Computed values

According to r²SCAN, MgZrO3 (No. 161) has a minimum zirconium–oxygen bond distance d_min of 2.04 Å and a minimum magnesium–oxygen bond distance d_min of 2.05 Å. According to r²SCAN, BaAl2(P2O7)2 (No. 2) has a minimum phosphorus–oxygen bond distance d_min of 1.49 Å, a minimum aluminum–oxygen bond distance d_min of 1.86 Å and a minimum barium–oxygen bond distance d_min of 2.75 Å.